reaction Mo(CH2CHCH2)Cp(CO)2(g) + 3 chd(g) → Mo(s) + 3 C6H6(g) + 8/3 CH3CHCH2(g) + 2 CO(g), chd: 1,3-cyclohexadiene | optB88-vdW//rev-vdW-DF2 (remark: this method missed its lab check, putting depositions too far uphill) | electronic reaction energy: -0.16 eV | reaction free energy with each gas at 1 bar (200 °C): -3.14 eV | reaction free energy with each gas at 1 bar (300 °C): -3.72 eV | reaction free energy with each gas at 1 bar (400 °C): -4.29 eV
reaction TiCpCl3(g) + 4 Al(CH3)3(g) + 13/2 H2(g) → Al3Ti(s) + AlCl3(g) + CpH(g) + 12 CH4(g) | r²SCAN+rVV10//rev-vdW-DF2 (remark: this method missed its lab check, putting depositions too far uphill) | electronic reaction energy: -8.41 eV | reaction free energy with each gas at 1 bar (200 °C): -7.77 eV | reaction free energy with each gas at 1 bar (300 °C): -7.85 eV | reaction free energy with each gas at 1 bar (400 °C): -7.88 eV
reaction Ru(C2H5)Cp(CO)2(g) + 2 HCHO(g) → Ru(s) + 7/2 C2H2(g) + 4 CO(g) + 7/2 H2(g) | r²SCAN+rVV10//rev-vdW-DF2 (remark: this method missed its lab check, putting depositions too far uphill) | electronic reaction energy: 11.71 eV | reaction free energy with each gas at 1 bar (200 °C): 5.13 eV | reaction free energy with each gas at 1 bar (300 °C): 3.98 eV | reaction free energy with each gas at 1 bar (400 °C): 2.83 eV
reaction Co(tmeda)Cl2(g) + 3 Si2Cl6(g) → CoSi(s) + tmeda(g) + 5 SiCl4(g), tmeda: tetramethylethylenediamine | rev-vdW-DF2 (remark: this method missed its lab check, putting depositions too far uphill) | electronic reaction energy: -2.34 eV | reaction free energy with each gas at 1 bar (200 °C): -3.50 eV | reaction free energy with each gas at 1 bar (300 °C): -3.69 eV | reaction free energy with each gas at 1 bar (400 °C): -3.88 eV
the reaction RhCp(CO)2(g) + 23/6 O3(g) → Rh(s) + 2/3 CpH(g) + 5/3 CO2(g) + 2 CO(g) + 23/6 O2(g) + 1/2 H2O(g) | optB88-vdW//rev-vdW-DF2 (remark: this method missed its lab check, putting depositions too far uphill) | electronic reaction energy: -11.98 eV | reaction free energy with each gas at 1 bar (200 °C): -14.61 eV | reaction free energy with each gas at 1 bar (300 °C): -15.15 eV | reaction free energy with each gas at 1 bar (400 °C): -15.68 eV
reaction Pt(acac)2(g) + H2(g) → Pt(s) + 2 CH3C(O)CHCCH2(g) + 2 H2O(g), acac: acetylacetonate | rev-vdW-DF2 (remark: this method missed its lab check, putting depositions too far uphill) | electronic reaction energy: 2.29 eV | reaction free energy with each gas at 1 bar (200 °C): 0.20 eV | reaction free energy with each gas at 1 bar (300 °C): -0.22 eV | reaction free energy with each gas at 1 bar (400 °C): -0.63 eV
net ALD reaction Mo(PF3)6(g) + 2 SiH3N(CH3)2(g) → MoSi2(s) + 2 H2(g) + 6 PF3(g) + 2 HN(CH3)2(g) | rev-vdW-DF2 (remark: this method missed its lab check, putting depositions too far uphill) | electronic reaction energy: 1.78 eV | reaction free energy with each gas at 1 bar (200 °C): -3.52 eV | reaction free energy with each gas at 1 bar (300 °C): -4.54 eV | reaction free energy with each gas at 1 bar (400 °C): -5.55 eV
reaction Nb(CH3O)5(g) + 2 SiH2Cl2(g) → NbSi2(s) + 5 HCHO(g) + 5/2 H2(g) + 4 HCl(g) | optB88-vdW//rev-vdW-DF2 (remark: this method missed its lab check, putting depositions too far uphill) | electronic reaction energy: 10.97 eV | reaction free energy with each gas at 1 bar (200 °C): 4.63 eV | reaction free energy with each gas at 1 bar (300 °C): 3.53 eV | reaction free energy with each gas at 1 bar (400 °C): 2.43 eV